Simulation summary

We ran r2SCAN+rVV10 on rhombohedral InNaP2S6 (R3, rhombohedral) and found that its shear modulus G is 16 GPa and its E-modulus is 40 GPa.